## BaPt2Zn2 (I4/mmm), Sr substituting for Ba, 1 in 5
r²SCAN+SOC results
substitution energy: -0.17 eV

## PtPd3Sb (C2/m), In substituting for Pd (next to 6 Pd, 1 Pt and 5 Sb), 1 in 18
PET-MAD-S 1.6 (machine-learned potential) results
substitution energy: 0.09 eV

## cubic Laves phase Mo2Zr, Hf_Zr, substituted fraction x = 1/8
PBEsol results
substitution energy: -0.10 eV

## CdHg3Se4 (I-42m), Cl_Se, substituted fraction x = 1/16
mBEEF results
remark: doubtful: it includes the strain energy of another functional's geometry
substitution energy: -0.57 eV

## Bi2FeO6 (P4_2/mnm), Si_Bi, substituted fraction x = 1/8
r²SCAN results
substitution energy: -4.08 eV

## D88 Si3Ti5, W_Si, substituted fraction x = 1/12
r²SCAN results
substitution energy: 3.46 eV

## 4H-CSi (P6_3mc), S_C (site 1 of 2), substituted fraction x = 1/16
PBEsol results
substitution energy: 2.40 eV

## Ca3Cu3Zn8 (C2/m), Ni_Zn (5-fold site), substituted fraction x = 1/16
BEEF-vdW results
remark: doubtful: it includes the strain energy of another functional's geometry
substitution energy: 0.15 eV